Computed values

HSE06@PBE run on ZnPbSiSe4 in No. 82 finished: calculated minimum direct band gap = 2.061 eV
DFT-r2SCAN run on NbTiS4 in No. 65 finished: DOS near EF (about ±0.2 eV) = 0.467 states/eV per atom
DFT-r2SCAN run on RuMo in No. 187, uniaxially strained by -1% along [11-20] finished: DOS near EF (about ±0.2 eV) = 0.812 states/eV per atom, average vF = 5.396 10⁵ m/s
PET-MAD-S 1.6 (machine-learned potential) run on PbLiH3 in No. 221, lattice parameters set to LiBaH3 values finished: bulk modulus K = 23 GPa
WC run on In2CO in No. 160 (remark: doubtful: it includes the strain energy of another functional's geometry) finished: enthalpy of formation = -0.07 eV atom⁻¹
GW (G0W0 from PBE) run on PbCl2 in No. 136 finished: calculated minimum direct band gap = 4.717 eV; vs experiment: PbCl2 (orthorhombic, Pnma): band gap = 4.86 eV (5 K, from n=1 and n=2 excitons, assumed hydrogenic, exciton series)
DFT (LDA) run on Al5In2 in No. 12, -0.5% isotropic strain within the (100) plane finished: maximum first-shell Al–neighbour separation r_max = 3.187 Å, relative change in the (100) interplanar spacing = 0.638 %
PET-OMat-S (machine-learned potential) run on wurtzite ZnS, -1.6% isotropic strain within the (0001) plane finished: energy relative to the unstrained structure = 4.840 meV/atom, mean in-plane stress (negative in compression) = -2.379 GPa